Computed values

calcite-type InBO3 (space group R-3c, #167) by r2SCAN -> bulk/shear modulus ratio 2.26, longitudinal speed of sound 7.10 km s⁻¹, transverse speed of sound 3.75 km s⁻¹, average elastic wave velocity vm 4.19 km s⁻¹, characteristic Debye temperature Θ 570 K, minimum lattice thermal conductivity κ_min 1.7 W/mK
LiYSiO4 (space group P21/c) by r2SCAN -> Vzz at the Li nucleus -0.21 ×10²¹ V/m², lithium electric field gradient (EFG) asymmetry parameter 0.15, Li quadrupolar coupling constant CQ (absolute value) 0.200 MHz, highest pure quadrupole resonance frequency of lithium 0.100 MHz, Vzz at the Y nucleus 3.64 ×10²¹ V/m², yttrium electric field gradient (EFG) asymmetry parameter 0.99